DFT results

DFT (r2SCAN) run on AlRh (space group Pm-3m), Sb replacing Al finished: Bader charge of Sb = 0.53 e, magnetic moment of Sb = 0 μB, relaxation volume = 9.0 Å³, shortest Sb-Rh distance = 2.61 Å, shortest Sb-Al distance = 3.04 Å
DFT (r2SCAN) run on RuTi (space group Pm-3m), Sb replacing Ru finished: Bader charge of Sb = -0.97 e, magnetic moment of Sb = 0 μB, relaxation volume = 7.6 Å³, shortest Sb-Ti distance = 2.76 Å, shortest Sb-Ru distance = 3.05 Å